Computed values

With PBEsol, we obtain for HfPd6In [P4/mmm, no. 123] (remark: without LO-TO splitting) an ω_max(Γ) of 203 cm⁻¹.

Calculations on ordered HgS0.25Se0.75 [Cm, no. 8] with r2SCAN yield a mean interatomic distance between selenium and its 4 nearest neighbouring atoms of 2.672 Å.

Calculations on GeS2 (germanium disulfide) [I-42d, no. 122] (ε_biax = +3% in the (001) plane) with PBEsol yield an E_strained − E_unstrained of 1.200 meV/atom and an average in-plane stress (tensile positive) of 0.433 GPa.

Calculations on Mg2ZrZn6 [P6/mmm, no. 191] with vdW-DF yield a ΔH_f of -0.23 eV atom⁻¹.

Calculations on Ga2AlB3N2P4 [Cm, no. 8] (ε_biax = +0.75% in the (001) plane) with SCAN+rVV10 yield a calculated smallest direct gap of 0.410 eV.

With PBEsol, we obtain for Sc2Ni3Rh3B4 [Cmmm, no. 65] a V/N of 11.4 Å³/atom.

With HISS, we obtain for TiCu2Si [F-43m, no. 216] a mean density of states in a window of roughly ±0.2 eV centred on E_F of 0.446 states/eV per atom and an avg. Fermi velocity v_F of 4.527 10⁵ m/s.

With r2SCAN+SOC, we obtain for BaPd2Sn2 [C2/m, no. 12] a mean density of states in a window of roughly ±0.2 eV centred on E_F of 0.521 states/eV per atom.